First-principles data

DFT (r2SCAN) run on SrLaZnRuO6 in Pc, at 600 K finished: cubic-to-harmonic force ratio in percent at classical thermal displacements = 22, 100 × τ_4ph⁻¹/τ_total⁻¹ for heat-carrying modes = 14, percentage of lattice thermal conductivity from wave-like tunnelling = 36
DFT (r2SCAN) run on MgPd2 in #62 finished: electron–phonon coupling constant λ = 0.09, percentage of the electron-phonon coupling constant λ from the three lowest branches = 21 %, critical temperature for superconductivity = 0.00 K, superconducting Tc from anisotropic theory = 0.00 K, electronic specific heat coefficient γ including electron-phonon enhancement = 1.6 mJ/(K² mol of formula units), sum of the spin-up and spin-down DOS at the Fermi energy = 0.20 per eV per atom
DFT (r2SCAN) run on ScAlCO in #186 (remark: signs depend on the cell's orientation) finished: r33 = 7.05 pm/V, r51 = -2.16 pm/V, r13 = -0.63 pm/V
DFT (r2SCAN) run on Cd2Os(CN)6 in #162 finished: ε_inf = 3.79, ε_ionic = 3.48, n = 1.95, linear birefringence = 0.145, sub-gap reflectivity R = 0.103, electronic polarisability = 26.7 Å³ per formula unit
DFT (r2SCAN) run on Na6Pb3P4S16 in #160 finished: dominant Raman mode frequency = 104 cm^-1, % of total integrated Raman intensity in the dominant peak = 15, Raman efficiency (strongest line) = 810 ×10⁻⁹ per cm per sr, Raman efficiency (total) = 5400 ×10⁻⁹ per cm per sr, average electronic contribution to the dielectric constant = 5.10
r2SCAN+rVV10 run on CrW2Te2Se4 in #7 finished: average phonon frequency ⟨ω⟩ = 171 cm^-1, Debye temperature ΘD based on the mean phonon frequency ⟨ω⟩ = 328 K, widest phononic band gap = 23 cm^-1, zero-point energy correction = 31.8 meV atom⁻¹, specific isochoric heat capacity cv at T = 298 K = 0.212 kJ/(kg K)
DFT (r2SCAN) run on wurtzite GaP, P 2p core level, reference: CoP, in space group 62 finished: binding energy relative to the valence band maximum = 128.09 eV, core-level shift = -1.41 eV, initial-state CLS = -1.93 eV, screening correction to the initial-state core-level shift = 0.51 eV
DFT (r2SCAN) run on Zr5Sb3S in #193 finished: computed band gap in the presence of spin-orbit coupling = 0.00 eV
r2SCAN+rVV10 run on CsRb3Se2 in #26 finished: centroid of the Cs-projected phonon DOS = 52 cm^-1, centroid of the Rb-projected phonon DOS = 71 cm^-1, centroid of the Se-projected phonon DOS = 90 cm^-1
r2SCAN+U run on ScCrO3 in #62 finished: shortest Cr–O bond length = 1.96 Å, shortest Sc–O bond length = 2.07 Å
r2SCAN+rVV10 run on Cd4Te3S in #25 finished: average on-site harmonic force constant for cadmium = 80 N/m, average on-site harmonic force constant for tellurium = 109 N/m, average on-site harmonic force constant for sulfur = 108 N/m
r2SCAN+rVV10 run on alpha-MoO3 in Pnma, at 600 K finished: lattice thermal conductivity = 4.4 W/(m·K), isotopically pure κph = 4.4 W/(m·K), lattice thermal conductivity κL for 100 nm grains = 3.8 W/(m·K), lattice thermal diffusivity αL = 1.5 mm²/s, CV per unit volume = 3.01 MJ/(m³ K), anharmonic phonon linewidth as a percentage of phonon frequency (weighted by heat capacity) = 4.5